Formula; Case; Functional; Remark; Activation barrier (from the start of the path) [eV]
Ge(100)-(2×1), with one H on each dimer atom; etch step (*Ge)2(*GeH)Ge• + Cl2(g) → (*Ge)2(*GeH)GeCl + Cl(g) (the dangling bond taking Cl from Cl2), 1.28 nm² cell; r2SCAN+rVV10; "this method missed its lab check on barriers; no saddle was found; semilocal DFT tends to lower or remove radicals' barriers; the barrier from the intact adsorbed state is unknown"; 0.00